Compound; Space group; Case; Functional; Remark; Result
ordered WS₀.₇₅Se₁.₂₅; P3m1; -2% biaxial strain in the (0001) plane; PET-MAD-S 1.6+D3(BJ) (machine-learned potential); -; "strain-induced change in total energy 12.89 meV atom⁻¹; ⟨σ∥⟩ (tension positive) -5.351 GPa"
Al3As2Sb; Imm2; +1% biaxial strain in the (001) plane; r²SCAN+D3(BJ); -; "strain-induced change in total energy 1.528 meV atom⁻¹; ⟨σ∥⟩ (tension positive) 1.030 GPa"
WMoCuAl₅; P4/mmm; +1.5% biaxial strain in the (110) plane; DFT-PBE; -; "strain-induced change in total energy 7.437 meV atom⁻¹; ⟨σ∥⟩ (tension positive) 5.285 GPa"
MgHg₃Zn₂S₆; P3m1; -0.75% uniaxial strain along [0001]; MACE-MPA-0+D3(BJ) (machine-learned potential); -; "strain-induced change in total energy 0.293 meV atom⁻¹; uniaxial stress σ (positive in tension) -0.556 GPa"
Mg₂ScTa; Pmm2; -1% biaxial strain in the (001) plane; MACE-MPA-0 (machine-learned potential); -; "strain-induced change in total energy 1.458 meV atom⁻¹; ⟨σ∥⟩ (tension positive) -1.147 GPa"
LiBiTi₂O₆; Pmm2; +1.2% uniaxial strain along [100]; DFT-PBE; -; "strain-induced change in total energy 0.585 meV atom⁻¹; uniaxial stress σ (positive in tension) 1.138 GPa"
CdPSe₃; R-3; +1% biaxial strain in the (0001) plane; rev-vdW-DF2; -; "strain-induced change in total energy 1.471 meV atom⁻¹; ⟨σ∥⟩ (tension positive) 0.955 GPa"
Ge2SiN4; I-42d; +3% uniaxial strain along [100], other dimensions held; DFT-PBE; doubtful; strain-induced change in total energy 8.686 meV atom⁻¹
Ge₂Si; I-4m2; +1% biaxial strain in the (110) plane; DFT (LDA); -; "strain-induced change in total energy 1.926 meV atom⁻¹; ⟨σ∥⟩ (tension positive) 1.417 GPa"
ordered InSe₀.₅S₀.₅; R3m; +0.75% biaxial strain in the (0001) plane; PBE+D3(BJ); -; "strain-induced change in total energy 0.720 meV atom⁻¹; ⟨σ∥⟩ (tension positive) 0.578 GPa"
ordered In₀.₂₅Ga₀.₇₅Sb; P3m1; -1.5% biaxial strain in the (0001) plane; DFT-PBEsol; -; "strain-induced change in total energy 4.641 meV atom⁻¹; ⟨σ∥⟩ (tension positive) -1.673 GPa"
2H-SiC; P6₃mc; +0.75% biaxial strain in the (0001) plane; PET-OMat-S (machine-learned potential); -; "strain-induced change in total energy 2.111 meV atom⁻¹; ⟨σ∥⟩ (tension positive) 4.231 GPa"
HFeSe2; Pnnm; +2% biaxial strain in the (001) plane; PET-OMat-S (machine-learned potential); -; "strain-induced change in total energy 7.200 meV atom⁻¹; ⟨σ∥⟩ (tension positive) 3.780 GPa"
Ir₂Cu; I4/mcm; -2% biaxial strain in the (001) plane; PET-OMAD-S (machine-learned potential); -; "strain-induced change in total energy 13.20 meV atom⁻¹; ⟨σ∥⟩ (tension positive) -7.974 GPa"
V₂NbTa₂C₅; Cm; +2.4% shear strain between [100] and [010]; PET-MAD-S 1.6 (machine-learned potential); -; "strain-induced change in total energy 3.999 meV atom⁻¹; shear component of the stress tensor 5.232 GPa"
CaCdCo₄O₈; F-43m; -1% biaxial strain in the (001) plane; DFT-PBE; -; "strain-induced change in total energy 0.857 meV atom⁻¹; ⟨σ∥⟩ (tension positive) -1.020 GPa"